Computed values

Crystal & Symmetry & System & Theory & Calculated band gap [eV] \\
\hline
K3BrI2 & P-3m1 & (10-10) face, slab thickness = 12.9 Å & DFT-PBE & 2.61 \\
AlBN2 & P3m1 & - & vdW-DF-cx & 3.94 \\